| crystal | method | remark | result |
|---|---|---|---|
| β-Al0.5Ga1.5O3–β-Al1.5Ga0.5O3 heterointerface, coherently strained to (010)-oriented β-Al0.5Ga1.5O3 | a dielectric-dependent hybrid+SOC | - | conduction band offset (β-Al1.5Ga0.5O3 relative to β-Al0.5Ga1.5O3) 1.010 eV; calculated bandgap of β-Al0.5Ga1.5O3 5.583 eV; calculated bandgap of β-Al1.5Ga0.5O3 6.785 eV |
| MAX-phase Ti2GaN (0001)/4H SiC (10-10) | r2SCAN+rVV10 with HSE06 band edges | this method failed a lab check: a barrier's change between two metals on one substrate | ΦBn 1.39 eV; ΦBp 1.75 eV |
| Sn (100)–HfO2 (001) (tetragonal zirconia structure) interface | r2SCAN+rVV10 | - | interface distance d_int 2.58 Å |
| ZnTe–Hg0.1875Zn0.125Cd0.6875Se heterointerface, coherently strained to (001)-oriented ZnTe | HSE06+SOC | - | conduction band offset (Hg0.1875Zn0.125Cd0.6875Se relative to ZnTe) -1.520 eV; valence band offset (ZnTe relative to Hg0.1875Zn0.125Cd0.6875Se) 0.621 eV; calculated bandgap of ZnTe 1.989 eV; calculated bandgap of Hg0.1875Zn0.125Cd0.6875Se 1.090 eV |
| B1 LiF (100)/cubic GaP (100) | r2SCAN+rVV10 with HSE06 band edges | - | valence band offset (LiF relative to GaP) -5.47 eV; conduction band offset (LiF relative to GaP) 4.17 eV |
| film of orthorhombic Sb2S3 (100) on defect chalcopyrite ZnAl2Se4 (100) | r2SCAN+rVV10 | - | work of separation W_sep 0.38 J/m2; minimum atom–atom distance between film and substrate 2.24 Å; interfacial dipole -0.93 eV |
| Pnma PtSi(100) on P63cm YInO3(11-20) | r2SCAN+rVV10 | - | minimum atom–atom distance between film and substrate 1.66 Å; interfacial dipole 1.68 eV |
| film of tetragonal InGaSb2 (001) [zincblende (100)] on tetragonal PbTiO3 (100) | r2SCAN+rVV10 | - | work of separation W_sep 0.70 J/m2; minimum atom–atom distance between film and substrate 1.94 Å; interfacial dipole 0.96 eV |
| film of monoclinic Ir4Si5 (001) on tetragonal BaHfN2 (001) | r2SCAN+rVV10 | this method failed a lab check: work of separation | work of separation W_sep 1.90 J/m2 |
| P6/mmm YSi2(10-10) on I-42d ZnSnP2(100) | r2SCAN+rVV10 | - | minimum atom–atom distance between film and substrate 2.32 Å; interfacial dipole 0.20 eV |
| InP–In0.875Al0.125As0.6875P0.3125 heterointerface, coherently strained to (110)-oriented InP | HSE06+SOC | - | conduction band offset (In0.875Al0.125As0.6875P0.3125 relative to InP) -0.110 eV; valence band offset (InP relative to In0.875Al0.125As0.6875P0.3125) -0.362 eV; calculated bandgap of InP 1.384 eV; calculated bandgap of In0.875Al0.125As0.6875P0.3125 0.912 eV |
| film of trigonal PtSe2 (0001) on monoclinic Y2SiO5 (20-1) | r2SCAN+rVV10 | this method failed a lab check: work of separation | work of separation W_sep 0.48 J/m2 |
| largely disordered Be3W on amorphous Al2O3 with 2 O/nm² between them | r2SCAN with HSE06 band edges | a learned potential made the glass; doubtful | ΦBp 4.316 eV |
| MoSi2 on Si(001), with segregated Er | r2SCAN with HSE06 band edges | this method failed its lab check; 4f levels left out | ΦBn 0.42 eV; ΦBp 0.70 eV |
| film of cubic MgPd (111) on trigonal InSiTe3 (0001) | r2SCAN+rVV10 | this method failed a lab check: work of separation | work of separation W_sep 1.29 J/m2 |
| C2/m In2Si2O7(110) on P63/mmc BN(0001) | r2SCAN+rVV10 | - | work of separation W_sep 0.33 J/m2; minimum atom–atom distance between film and substrate 2.95 Å; interfacial dipole 0.26 eV |
| monolayer WS2 on an Ir (110) electrode | r2SCAN+rVV10 with HSE06 band edges | this method failed a lab check: a barrier's change between two contacts, against spectra | ΦBn 0.984 eV; ΦBp 1.082 eV |
| film of cubic KMgF3 (110) on α-Li3N (10-10) | r2SCAN+rVV10 | - | work of separation W_sep 0.41 J/m2; minimum atom–atom distance between film and substrate 1.89 Å; interfacial dipole -0.07 eV |
| film of cubic SrS (100) on rhombohedral LiRhO2 (10-14) | r2SCAN+rVV10 | - | work of separation W_sep 1.11 J/m2; minimum atom–atom distance between film and substrate 2.52 Å; interfacial dipole -0.75 eV |
| film of β-BaO2H2 (001) on rhombohedral GeTe (11-20) | r2SCAN+rVV10 | - | work of separation W_sep 0.47 J/m2; minimum atom–atom distance between film and substrate 1.75 Å; interfacial dipole -1.12 eV |
| P-1 Te3SeO8(001) on C2/c ZrMo2O8(001) | r2SCAN+rVV10 | - | work of separation W_sep 0.37 J/m2; minimum atom–atom distance between film and substrate 2.16 Å; interfacial dipole -1.18 eV |
| Au(111) on Hf-ended SrHfO3(010) (orthorhombic perovskite structure) | r2SCAN+rVV10 | - | interface distance d_int 2.39 Å |
| Os (0001)–CaSnO3 (001) (orthorhombic perovskite structure) interface | r2SCAN+rVV10 with HSE06 band edges | - | ΦBn 0.89 eV |
| Au (111)–Ca-terminated CaSnO3 (010) (orthorhombic perovskite structure) interface | r2SCAN+rVV10 with HSE06 band edges | - | ΦBn 1.78 eV |
| Si0.21875Ge0.78125/Si0.40625Ge0.59375 on Si0.46875Ge0.53125(001) | HSE06+SOC | - | conduction band offset (Si0.40625Ge0.59375 relative to Si0.21875Ge0.78125) -0.086 eV; valence band offset (Si0.21875Ge0.78125 relative to Si0.40625Ge0.59375) 0.196 eV; calculated bandgap of Si0.21875Ge0.78125 0.847 eV; calculated bandgap of Si0.40625Ge0.59375 0.956 eV |
| hexagonal C (0001)/cubic TiPtGe (110) | r2SCAN+rVV10 with HSE06 band edges | this method failed a lab check: a barrier's change between two metals on one substrate | ΦBn 1.11 eV; ΦBp 0.39 eV |
| tetragonal CdSnP2 (110)/cubic CdS (110) | r2SCAN+rVV10 with HSE06 band edges | not checked against measurements | valence band offset (CdSnP2 relative to CdS) 1.03 eV; conduction band offset (CdSnP2 relative to CdS) 0.11 eV |
| film of orthorhombic In4Te3 (010) on monoclinic Li3TaO4 (001) | r2SCAN+rVV10 | - | work of separation W_sep 0.29 J/m2; minimum atom–atom distance between film and substrate 2.23 Å; interfacial dipole 1.23 eV |
| film of tetragonal PdSe (001) on tetragonal Cu2WS4 (001) | r2SCAN+rVV10 | - | work of separation W_sep 0.38 J/m2; minimum atom–atom distance between film and substrate 2.34 Å; interfacial dipole 0.85 eV |
| Nb6C5 on AlGaSb2(001) | r2SCAN with HSE06 band edges | this method failed its lab check | ΦBn 0.48 eV; ΦBp 0.37 eV |
| InAs–In0.625Ga0.375As0.9375P0.0625 heterointerface, coherently strained to (110)-oriented InAs | HSE06+SOC | - | conduction band offset (In0.625Ga0.375As0.9375P0.0625 relative to InAs) -0.067 eV; valence band offset (InAs relative to In0.625Ga0.375As0.9375P0.0625) -0.092 eV; calculated bandgap of InAs 0.300 eV; calculated bandgap of In0.625Ga0.375As0.9375P0.0625 0.141 eV |
| film of monoclinic CuAl (001) on TaN (10-10) [P-6m2] | r2SCAN+rVV10 | - | work of separation W_sep 2.86 J/m2; minimum atom–atom distance between film and substrate 1.91 Å; contact potential difference Φ(CuAl) − Φ(TaN) -1.37 eV |